Computed values

gaseous PtF4 (N2 bath gas at 100 Pa, reactant at 10 Pa) was studied in unimolecular rate theory on CCSD(T)//PBE0-D3(BJ) (remark: the same calculation in ωB97M-V missed its lab check on main-group rates; the program warned about an electronic state; spin-orbit coupling is treated only roughly), where its decadic logarithm of the maximum total rate coefficient for single-step unimolecular decomposition in s⁻¹ at 100 °C equals -21.8, its decadic logarithm of the maximum total rate coefficient for single-step unimolecular decomposition in s⁻¹ at 200 °C equals -14.3, its decadic logarithm of the maximum total rate coefficient for single-step unimolecular decomposition in s⁻¹ at 300 °C equals -9.5, its decadic logarithm of the maximum total rate coefficient for single-step unimolecular decomposition in s⁻¹ at 400 °C equals -6.3 and its temperature at which the maximum estimate of the total one-step unimolecular dissociation rate reaches 0.01 s⁻¹ equals 610 °C.